Simulation summary

| formula | system | functional | remark | result |
|---|---|---|---|---|
| aluminum nitride | Al-site C (CAl), total spin moment of 1 μB in the +2 charge state and 0 μB in the +1 charge state | DFT (r2SCAN) | one charge would lose its carrier to a band; from an extrapolated curve; such values missed their lab check | Franck–Condon shift dFC in charge state +2, from the geometry of charge state +1 1.93 eV |
| adsorbed H₂ on the Ni-terminated δ-phase Ni₂Si(100) slab (lattice parameters b < a < c) with a preadsorbed Si coverage of 13.4 nm⁻² | supercell area of 1.05 nm² | optB88-vdW//rev-vdW-DF2 | the same calculation in rev-vdW-DF2 missed its lab check on clean surfaces; it binds differently on the clean surface | adsorption energy penalty vs. the clean surface (positive = weaker binding) 0.42 eV |
| amorphous gallium zinc oxide with an atomic Ga:Zn ratio of 1:1 | Ga atom (bonded to 4 O at 1.81 to 1.90 Å) (the 3rd highest in coupling of 3 such), no defects, quench #3 | DFT (r2SCAN) | such values missed their lab check; a learned potential made the glass | C_Q (e²qQ/h) of ⁷¹Ga 15.2 MHz; electric-field-gradient (EFG) asymmetry η 0.41 |
| amorphous indium zinc oxide with an atomic In:Zn ratio of 1:2 | Zn atom (bonded to 4 O; 3.86 Å from the defect) at an O vacancy (charge +2; the missing O was bonded to 1 In and 3 Zn; nearest metals Zn at 2.5 Å, In at 2.8 Å, Zn at 2.9 Å, Zn at 3.0 Å and Zn at 3.1 Å) | DFT (r2SCAN) | such values missed their lab check; a learned potential made the glass | electric quadrupole interaction constant C_Q(⁶⁷Zn) 21.1 MHz; electric-field-gradient (EFG) asymmetry η 0.07 |
| Si(OH)₃-H + H₂SO₅ reaction (Si–H oxidation, aqueous) | stepwise oxidation mechanism, with 3 additional explicit waters, etchant as a preformed complex at 1 M | PBE0-D3(BJ)/SMD//B3LYP-D4 | this method missed its lab check; the change with temperature is unreliable | log10 of the per-bond transition state theory rate in s⁻¹ at 80 °C with 1 M preformed etchant complex -0.1; log10 of the per-bond transition state theory rate in s⁻¹ at 130 °C with 1 M preformed etchant complex 0.4 |
| amorphous In-Zn oxide (In:Zn = 1:5) | O atom (bonded to 2 In and 2 Zn at 1.96 to 2.35 Å), defect-free, quenched sample 6 | DFT (r2SCAN) | such values missed their lab check; a learned potential made the glass | oxygen-17 quadrupolar coupling C_Q -2.45 MHz; electric-field-gradient (EFG) asymmetry η 0.70 |
| the gas-phase ion-pair formation e⁻ + SeMePh → SePh⁻ + CH3⁺ + e⁻ | - | ωB97M-V//ωB97X-D3(BJ) | not checked against measurements | thermodynamic threshold energy at 0 K 10.04 eV |
| the reaction WO2* → WO* + O* on Si-terminated tetragonal WSi2(112) precovered with 12.1 O per nm² | 1.24 nm² cell | optB88-vdW//rev-vdW-DF2 | this method puts whole depositions too far uphill; the surface itself rearranges; the layer rearranges into a higher form than its reference, and a lower one may exist; an adsorbed state may be short-lived; may include a further rebuilding of the surface | reaction energy with each species adsorbed separately 1.24 eV |